Simulation summary

ordered Hf0.25Zr0.25Ti0.5O2 in Cm, +2.25% [010]/[100] shear strain / GGA-PBEsol (remark: doubtful) / electron effective mass 2.22 m₀
ordered K0.5Li0.5Se in P63/mmc / DFT-LDA / electron effective mass 0.47 m₀
Al1 As2 Ga2 P1 in I-4m2 / GGA-PBE / electron effective mass 0.07 m₀
ZnCdGaAl3O8 in R3m, -1.5% biaxial strain in the (0001) plane / DFT-LDA / electron effective mass 0.31 m₀
ordered Mg0.25Cd0.75S0.375Se0.625 in Cm, +2% (001) biaxial strain, out-of-plane dimension fixed / GGA-PBE / electron effective mass 0.11 m₀
ordered Sc0.5In0.25Ga0.25N in Pmm2, +1% (001) biaxial strain, out-of-plane dimension fixed / GGA-PBE / electron effective mass 0.32 m₀
ordered MoSe1.5Te0.5 in P3m1, biaxial ε_∥ = +0.8%, (0001) plane / r²SCAN+rVV10 / electron effective mass 0.72 m₀
As1 Ba2 Bi1 Cd2 F2 in P4mm, biaxial ε_∥ = -0.5%, (001) plane / GGA-PBE / electron effective mass 0.21 m₀
HfZr3O8 in P-4m2 / r²SCAN / electron effective mass 0.90 m₀
ordered Mg0.75Zn0.25S in C2/m / GGA-PBEsol / electron effective mass 0.33 m₀
Cd1 O4 Sn3 in P4mm / optB88-vdW / electron effective mass 1.18 m₀
CdHgZn2S4 in Cm / GGA-PBEsol / electron effective mass 0.10 m₀
RbAgIn2Br8 in P-1, at 1 GPa / GGA-PBEsol / electron effective mass 0.34 m₀
ordered Ca0.5Sr0.5TiO3 in P4/mmm / r²SCAN / electron effective mass 0.59 m₀
wurtzite cadmium sulphide in P63mc / GGA-PBE / electron effective mass 0.12 m₀ [lab value: electron mass = 0.21 m_e (average weighted mass)]
As1 B1 Ga1 Sb1 in R3m / PBE+D3(BJ) / electron effective mass 0.30 m₀
Al3 O6 Y1 in C2/m, biaxial ε_∥ = -2.4%, (001) plane / vdW-DF-cx / electron effective mass 0.43 m₀
calcium sulfate in Cmcm / GGA-PBEsol / electron effective mass 0.62 m₀
O4 S2 Sn1 Sr2 Zr1 in I4/m / DFT-LDA / electron effective mass 0.38 m₀
ordered Ge0.2Si0.8C in I-4, keeping the SnSi4C5 lattice / GLLB-SC (remark: doubtful) / electron effective mass 0.31 m₀
Bi1 S3 Sb3 Te3, sheet / GGA-PBE / electron effective mass 0.13 m₀
θ-aluminum oxide, +4.5% [010]/[100] shear strain / r²SCAN / electron effective mass 0.40 m₀
BaSrHf2O6 in P4/mmm / PBE+D3(BJ)-ATM / electron effective mass 0.48 m₀
ordered W0.25Mo0.75SSe in P3m1, +1.8% [11-20]/[1-100] shear strain / rev-vdW-DF2 (remark: doubtful: the gap is so narrow that the bands may be inverted) / electron effective mass 0.64 m₀